DFT results

HSE06-D3(BJ)//r2SCAN+rVV10 gives the reaction Zr(C2H5)* + F* + Zn(C2H5)2(g) → Zr(C2H5)2* + ZnF(C2H5)(g) at the added Zr atom (originally bonded to 6 F) on β-ZrF4(100) with one added ZrF4 unit (1.54 nm² cell) (remark: not checked against measurements) a reaction energy of the ligand's uptake of 0.99 eV.
HSE06 on r2SCAN+rVV10 geometries predicts that the head-to-tail 90° domain wall on the (011) plane in Pca21 Zr₀.₇₅Hf₀.₂₅O₂ (a twin that exchanges b and c, by the operation (-a,c,b), cations ordered with one Hf in each 12-atom cell) (remark: not checked against measurements) has a calculated band gap (of a single domain, on the supercell's k-mesh) of 5.58 eV, a calculated band gap (with the walls, on the supercell's k-mesh) of 5.18 eV, a valence band edge relative to a single domain's of 0.10 eV, a conduction band edge relative to a single domain's of -0.29 eV and a size of the potential step across the wall of 0.37 eV.
rev-vdW-DF2 gives CHCHCHCC adsorbed on Mo/N-terminated β-Mo2N(001) a net Bader charge on the adsorbate of -1.81 e, a work function change on adsorption (one adsorbate per 1.08 nm²) of 0.06 eV and a highest harmonic wavenumber of the adsorbate of 3004 cm-1.
r2SCAN ΔSCF on r2SCAN+rVV10 geometries gives a surface Al atom (bonded to 6 Ru and 2 Al, and to Si of the adsorbate; 0.2 Å above the adsorbate-free surface's top heavy atom) beside reacted SiH3(NiPr2) (split into C6H15NSi (on Al and Ru) and 2 × H (on Ru)) on clean RuAl(110) surface (surface coverage 1.00 nm⁻²) (remark: its lab check passed, but had no case like this; its calibration, in a metal, may not carry over; other products may be lower) a core-level Al 2p3/2 binding energy (from the Fermi level, calibrated to one measured line) of 72.29 eV.